Computed values

r2SCAN+rVV10 gives beta-TiPt a density of states within about 0.2 eV of the Fermi level of 1.265 states/eV per atom and a mean Fermi velocity of 4.227 10⁵ m/s.